r2SCAN molecular dynamics predicts that the recoil ejection of AlCl2 from the surface of OH-terminated a-Al₂O₃, reconstructed, with 5.4 Cl/nm² substituted for OH (COM kick to AlCl₂ along the outward normal, E_recoil = 23.68 eV, 2 Al-O bonds to slab, group's Al at depth 1.77 Å from topmost atom, A_cell = 1.11 nm², T = 0 K, one run) (remark: a learned potential made the glass) has an AlCl₂ height at 7.9 fs relative to its initial position of 0.530 Å, an AlCl₂ height at 15.9 fs relative to its initial position of 1.05 Å, an AlCl₂ height at 24.04 fs relative to its initial position of 1.55 Å, an AlCl₂ height at 32.35 fs relative to its initial position of 2.04 Å, an AlCl₂ height at 40.85 fs relative to its initial position of 2.51 Å and an AlCl₂ height at 51.08 fs relative to its initial position of 3.05 Å.